Simulation summary

RuCo5Cu2 [Immm], +3% shear strain between [001] and [100] by MACE-MPA-0 (machine-learned potential) → energy relative to the unstrained cell 4.045 meV/atom, shear stress 3.711 GPa
SiSn [P3m1], -0.75% biaxial strain in the (0001) plane by GFN1-xTB (tight binding) → energy relative to the unstrained cell 1.001 meV/atom, mean in-plane stress, positive in tension -0.793 GPa
Pd5AuAgIn5 [Cm], +0.5% biaxial strain in the (100) plane by PET-OMAD-S (machine-learned potential) → energy relative to the unstrained cell 0.524 meV/atom, mean in-plane stress, positive in tension 0.842 GPa
ordered PbS0.75Te0.25 [C2/m], -0.75% uniaxial strain along [100] by PBEsol → energy relative to the unstrained cell 0.250 meV/atom, uniaxial stress, positive in tension -0.365 GPa
ordered Hg0.25Zn0.75S [P3m1], -1% biaxial strain in the (0001) plane by Stillinger-Weber (force field) → energy relative to the unstrained cell 1.436 meV/atom, mean in-plane stress, positive in tension -1.052 GPa
SbSeI [Pnma], +2.25% biaxial strain in the (001) plane, other dimensions held by PET-MAD-S 1.6+D3(BJ) (machine-learned potential) → energy relative to the unstrained cell 4.701 meV/atom, mean in-plane stress, positive in tension 0.979 GPa
ordered Hf0.5Zr1.5NiGeSi [Cm], -3% biaxial strain in the (010) plane by PBEsol → energy relative to the unstrained cell 24.51 meV/atom, mean in-plane stress, positive in tension -8.687 GPa
MgHf3N4 [I4/mmm], +2.25% uniaxial strain along [001], other dimensions held by PET-MAD-S 1.6 (machine-learned potential) → energy relative to the unstrained cell 8.229 meV/atom, uniaxial stress, positive in tension 9.799 GPa
cubic strontium titanium trioxide, +2.4% biaxial strain in the (111) plane by mBEEF → energy relative to the unstrained cell 14.95 meV/atom, mean in-plane stress, positive in tension 8.563 GPa
NaCl-type stannous selenide, +0.75% biaxial strain in the (111) plane by WC → energy relative to the unstrained cell 0.588 meV/atom, mean in-plane stress, positive in tension 0.572 GPa
WAlO4 [Cmmm], -1.5% uniaxial strain along [010] by PET-OMAD-S (machine-learned potential) → energy relative to the unstrained cell 2.718 meV/atom, uniaxial stress, positive in tension -5.949 GPa
Mg2Sc6O [Fm-3m], -2.4% biaxial strain in the (001) plane by MACE-MPA-0 (machine-learned potential) → energy relative to the unstrained cell 5.357 meV/atom, mean in-plane stress, positive in tension -1.831 GPa